DFT results

Q: What does PBEsol give for Al_Si (6-fold site) in SrAu3Si2 (strontium gold silicide) (P-1) (1 out of 8)?
A: The substitution energy is -0.47 eV.